Q: What does PET-OMat-S (machine-learned potential) give for YZrIr2Al (I-4m2, no. 119) (+2.4% uniaxial strain parallel to [001])?
A: The volume is 20.2 Å3/atom.

Q: What does PET-OMAD-S (machine-learned potential) give for MgTaIr2 (P4/mmm, no. 123) (remark: without LO-TO splitting)?
A: The highest Γ-point phonon frequency is 310 cm⁻¹.

Task: estimate the PET-OMat-S (machine-learned potential) result for ScTl2InCl6 (R3, no. 146).
Answer: volume 33.1 Å3/atom

Task: estimate the r²SCAN result for Al6PAs4Sb (Pmm2, no. 25) (in the Ga6PAs4Sb lattice).
Answer: calculated energy gap 1.31 eV

Task: estimate the GGA-PBEsol result for ZrIn3 (I4/mmm) (+1.2% biaxial strain in the (001) plane).
Answer: mean density of states in a window of roughly ±0.2 eV centred on E_F 0.387 states/eV per atom, mean Fermi speed 5.887 10⁵ m/s, E(ε) − E(0) 3.835 meV per atom and mean in-plane stress (negative in compression) 2.179 GPa

Task: estimate the GGA-PBEsol result for Sr2Cu (Pnnm, no. 58).
Answer: volume 38.1 Å3/atom

Task: estimate the WC result for WAl5 (P6322).
Answer: mean density of states in a window of roughly ±0.4 eV centred on E_F 0.185 states/eV per atom

Q: What does GGA-PBEsol give for AgCuHgSnTe4 (I-4) (at 4 GPa) (remark: without LO-TO splitting)?
A: The highest Γ-point phonon frequency is 207 cm⁻¹.